First-principles data

yttrium osmium boride YOsB2 (Pnma, orthorhombic) by r2SCAN → net magnetization 0.00 μB/atom
Ni5Ir2Zn (P4/mmm) by r2SCAN → mean atomic volume 11.9 A^3/atom
SrRh6As4 (P-6m2) by r2SCAN → net magnetization 0.00 μB/atom
petedunnite (CaZnSi2O6) by HSE06 → calculated minimum direct band gap 6.36 eV
Sc4VC4Br (R-3m) by r2SCAN → mean atomic volume 13.4 A^3/atom
ZrCoGa2 (I4mm) by r2SCAN → mass per unit volume 7.94 g/cm^3, decomposition energy ΔEd (compound minus competing phases) -11 meV atom⁻¹, cohesive energy of the solid 4.54 eV per atom, DOS(EF) 0.47 per eV per atom
Sr-Ta-Ru compound SrTa19Ru10 (P4/mmm, tetragonal) by r2SCAN (remark: the magnetic order is undecided) → net magnetization 0.02 μB/atom
Rb-Mg-Bi compound RbMgBi (P4/nmm, tetragonal) by HSE06 → calculated energy gap 0.87 eV